formula & symmetry & system & theory & remark & result \\
\hline
bismuth triselenide (Bi₂Se₃) & P2₁/m & (100) surface, 14.4 Å thick & PET-OMat-S (machine-learned potential) & - & γ_surf 0.08 J m⁻² \\
CuZnO2 & P3m1 & - & DFT (PBEsol) & - & K_0 147 GPa \\
manganese disilicide (MnSi₂) & I4/mmm & (001) surface, 3.7 Å thick & HSE06 hybrid DFT & - & density of states within about 0.2 eV of the Fermi energy 0.257 states/eV per atom; electron spin polarization in an energy window around E_F -28.38 %; largest local magnetic moment (spin contribution) 3.362 μ_B \\
Fe₂Se₂S & C2 & - & SevenNet-0 (machine-learned potential) & doubtful: it relaxed to a cell whose proportions differ from the given one's by over 8% & average volume per atom 15.8 A^3/atom \\
GaAlNAs & P222₁ & Sb-on-As substitution (Sb_As), sublattice concentration 1/8 & MS-PBEl & - & density of states within about 0.4 eV of the Fermi energy 0.152 states/eV per atom \\
Pd₃Ge₄(11-20) surface & R-3m & 9.8 Å thick & HSE06 hybrid DFT & - & calculated energy band gap 0.00 eV \\
YbH₂O₂Cl & P2₁/m & F-on-Cl substitution (F_Cl), sublattice concentration 1/4 & DFT (PBEsol) & - & energy of substitution -1.67 eV \\
Sr2PtNiO6 & R-3 & - & DFT-LDA & doubtful: it includes the strain energy of another functional's geometry & ΔH_f -1.99 eV/atom \\